Simulation summary

| compound | space group | case | functional | result |
|---|---|---|---|---|
| Ti2SbTe2 | R-3m | sheet, 2 layers | r2SCAN+D3(BJ) | mean distance to the nearest neighbour 2.765 Å; height between the outermost atoms 16.44 Å; mean spacing of the layers 9.807 Å |
| lanthanum cobalt oxide (LaCoO₃) | Pnma | (1 0 0)-oriented surface, 5.3 Å thick | r2SCAN | mean distance to the nearest neighbour 1.949 Å; distance between the film's outermost nuclei 4.636 Å; shortest distance between two atoms 1.829 Å |
| sodium scandium bromide (Na₃ScBr₆) | P-31c | (0001)-oriented surface, 19.4 Å thick | PBEsol | mean distance to the nearest neighbour 2.732 Å; distance between the film's outermost nuclei 16.43 Å; shortest distance between two atoms 2.565 Å |
| Mg-La-Au-In compound Mg₃La₃AuIn₂ | P-62m | (10-10)-oriented surface, 13.3 Å thick | r2SCAN | mean distance to the nearest neighbour 3.039 Å; distance between the film's outermost nuclei 12.01 Å; shortest distance between two atoms 2.933 Å |
| (1 1 0) La₃Pt₂NiZnSn₂ surface | Amm2 | 7.8 Å thick | r2SCAN | mean distance to the nearest neighbour 2.677 Å; distance between the film's outermost nuclei 7.287 Å; shortest distance between two atoms 2.367 Å |
| hafnium tantalum carbide (HfTa₄C₅) | I4/mmm | (0 0 1)-oriented surface, 11.2 Å thick | r2SCAN | mean distance to the nearest neighbour 2.183 Å; distance between the film's outermost nuclei 9.107 Å; shortest distance between two atoms 2.086 Å |
| CaCuBi | P-62m | (10-10) surface, 12.4 Å film | r2SCAN | mean distance to the nearest neighbour 2.833 Å; distance between the film's outermost nuclei 11.53 Å; shortest distance between two atoms 2.513 Å |
| lithium chloride (LiCl) | - | (110) slab, ~12 Å thick, outermost Li replaced by Cu | PBEsol | mean distance to the nearest neighbour 2.226 Å; height between the outermost atoms 10.06 Å; distance from a replaced site to the nearest atom of the rest of the film 2.075 Å |
| hafnium molybdenum nitride (HfMo₂N₃) | P6₃22 | (10-10)-oriented surface, 13.0 Å thick | r2SCAN | mean distance to the nearest neighbour 2.137 Å; distance between the film's outermost nuclei 11.70 Å; shortest distance between two atoms 2.036 Å |
| silver indium telluride (AgInTe₂) | P3m1 | (11-20)-oriented surface, 6.8 Å thick | PBEsol | mean distance to the nearest neighbour 2.716 Å; distance between the film's outermost nuclei 5.257 Å; shortest distance between two atoms 2.663 Å |
| TiIrCoAl | P4mm | (110) surface, 4.3 Å film | r2SCAN | mean distance to the nearest neighbour 2.451 Å; distance between the film's outermost nuclei 2.368 Å; shortest distance between two atoms 2.399 Å |
| Sr-Rh-Sn compound SrRhSn | P4/nmm | (1 0 0)-oriented surface, 13.4 Å thick | r2SCAN | mean distance to the nearest neighbour 2.777 Å; distance between the film's outermost nuclei 11.99 Å; shortest distance between two atoms 2.567 Å |
| W-Ir compound WIr | - | (110) slab, ~8 Å slab cut parallel to {100} of the cubic parent structure, with Co occupying the outermost Ir sites | PBEsol | mean distance to the nearest neighbour 2.553 Å; height between the outermost atoms 5.473 Å; distance from a replaced site to the nearest atom of the rest of the film 2.539 Å |
| Mg-Tl compound Mg₂Tl | P-62m | (10-10)-oriented surface, 14.1 Å thick | r2SCAN | mean distance to the nearest neighbour 2.976 Å; distance between the film's outermost nuclei 12.17 Å; shortest distance between two atoms 2.918 Å |
| Hf-Nb-Mo compound HfNb₆Mo₂ | C2/m | (0 0 1)-oriented surface, 9.3 Å thick | r2SCAN | mean distance to the nearest neighbour 2.691 Å; distance between the film's outermost nuclei 7.835 Å; shortest distance between two atoms 2.554 Å |
| Ca-Mg-In compound CaMgIn | P4/nmm | (0 0 1)-oriented surface, 16.4 Å thick | r2SCAN | mean distance to the nearest neighbour 3.116 Å; distance between the film's outermost nuclei 13.82 Å; shortest distance between two atoms 3.031 Å |
| Pt-Au-Ag compound PtAuAg₂ | P-6m2 | (11-20)-oriented surface, 5.6 Å thick | r2SCAN | mean distance to the nearest neighbour 2.710 Å; distance between the film's outermost nuclei 4.288 Å; shortest distance between two atoms 2.586 Å |
| (11-20) ZrTa₂SiC₄ surface | P3m1 | 8.4 Å thick | PBEsol | mean distance to the nearest neighbour 1.981 Å; distance between the film's outermost nuclei 7.283 Å; shortest distance between two atoms 1.802 Å |
| Y-Co-Ga compound YCo₂Ga₂ | I4/mmm | (1 0 0)-oriented surface, 6.0 Å thick | PBEsol | mean distance to the nearest neighbour 2.408 Å; distance between the film's outermost nuclei 4.268 Å; shortest distance between two atoms 2.215 Å |
| tantalum tungsten germanide (TaWGe) | P-62m | (10-10)-oriented surface, 12.2 Å thick | r2SCAN | mean distance to the nearest neighbour 2.593 Å; distance between the film's outermost nuclei 10.49 Å; shortest distance between two atoms 2.466 Å |
| GaSBr | Pmn2₁ | 2D form, N = 3 layers | r2SCAN+D3(BJ) | mean distance to the nearest neighbour 2.284 Å; height between the outermost atoms 21.66 Å; mean spacing of the layers 7.925 Å |
| yttrium aluminum oxide (YAlO₃) | Pmc2₁ | (1 1 0)-oriented surface, 11.8 Å thick | HSE06 | mean distance to the nearest neighbour 1.888 Å; distance between the film's outermost nuclei 11.05 Å; shortest distance between two atoms 1.746 Å |
| Ti-Pd-Cu-In compound TiPdCuIn | F-43m | (1 1 0)-oriented surface, 4.4 Å thick | r2SCAN | mean distance to the nearest neighbour 2.614 Å; distance between the film's outermost nuclei 2.633 Å; shortest distance between two atoms 2.537 Å |
| Fr-Bi compound Fr₃Bi | - | (110) slab, ~10 Å thick, outermost Fr replaced by Li | PBEsol | mean distance to the nearest neighbour 3.560 Å; height between the outermost atoms 6.922 Å; distance from a replaced site to the nearest atom of the rest of the film 3.547 Å |
| Ta-Mo compound TaMo₃ | C2/m | (1 0 0)-oriented surface, 7.9 Å thick | r2SCAN | mean distance to the nearest neighbour 2.581 Å; distance between the film's outermost nuclei 6.256 Å; shortest distance between two atoms 2.433 Å |
| LaRhGa | - | (10-10) film, about 12 Å thick (on the ordered crystal's own axes), with Nd for the outermost La | PBEsol | mean distance to the nearest neighbour 2.698 Å; height between the outermost atoms 10.91 Å; distance from a replaced site to the nearest atom of the rest of the film 2.828 Å |
| Sn2InSbSe5 | Cmc21 | sheet, 1 layer | rVV10 | mean distance to the nearest neighbour 2.718 Å; height between the outermost atoms 13.13 Å; lattice constant a 4.091 Å; lattice constant b 13.18 Å |
| V10Co | C2/m | (110) surface, 7.7 Å film | r2SCAN | mean distance to the nearest neighbour 2.365 Å; distance between the film's outermost nuclei 7.064 Å; shortest distance between two atoms 2.140 Å |
| titanium indium oxide (Ti₆In₂O) | P-3m1 | (10-10)-oriented surface, 20.3 Å thick | r2SCAN | mean distance to the nearest neighbour 2.285 Å; distance between the film's outermost nuclei 18.93 Å; shortest distance between two atoms 2.034 Å |
| Ta-Co compound TaCo | P6₃/mmc | (10-10)-oriented surface, 8.6 Å thick | r2SCAN | mean distance to the nearest neighbour 2.440 Å; distance between the film's outermost nuclei 7.216 Å; shortest distance between two atoms 2.133 Å |
| cesium titanium fluoride (Cs₂TiF₆) | Fm-3m | (1 1 0)-oriented surface, 6.4 Å thick | HSE06 | mean distance to the nearest neighbour 2.127 Å; distance between the film's outermost nuclei 5.479 Å; shortest distance between two atoms 1.841 Å |
| Cu-Bi compound CuBi | Pmma | 2D form, N = 2 layers | r2SCAN+D3(BJ) | mean distance to the nearest neighbour 2.636 Å; height between the outermost atoms 12.95 Å; mean spacing of the layers 7.986 Å |